Computed values

compound; space group; theory; result
AgBr3Rb4; Cmmm; r2SCAN+rVV10; "electron effective mass for density of states calculations 1.4 mₑ; effective density of states in the conduction band at 300 K 4.3e+19 cm⁻³; energy of the next conduction band above the lowest one 0.51 eV; hole effective mass 2.2 mₑ; DOS effective mass m*_DOS (holes) 5.3 mₑ; effective DOS N_v (T = 300 K) 3e+20 cm⁻³"
Cs2F12LiMo3; R-3m; r2SCAN+U; "electron effective mass for density of states calculations 0.95 mₑ; effective density of states in the conduction band at 300 K 2.3e+19 cm⁻³; energy distance to the next-lowest conduction band with the same spin orientation 0.06 eV; exchange splitting between the conduction band minima of the two spin channels 0.02 eV; hole effective mass 7.1 mₑ; DOS effective mass m*_DOS (holes) 6.2 mₑ"
CaCoOS; P6_3mc; DFT-r2SCAN; "electron effective mass for density of states calculations 5.8 mₑ; effective density of states in the conduction band at 300 K 3.5e+20 cm⁻³; energy distance to the next-lowest conduction band with the same spin orientation 0.00 eV; hole effective mass 6.1 mₑ; DOS effective mass m*_DOS (holes) 9.6 mₑ; effective DOS N_v (T = 300 K) 7.5e+20 cm⁻³"
Br4Cu3Li; I-42m; DFT-r2SCAN; "electron effective mass for density of states calculations 0.27 mₑ; effective density of states in the conduction band at 300 K 3.5e+18 cm⁻³; energy of the next conduction band above the lowest one 1.93 eV; hole effective mass 1.8 mₑ; DOS effective mass m*_DOS (holes) 4.0 mₑ; effective DOS N_v (T = 300 K) 2e+20 cm⁻³"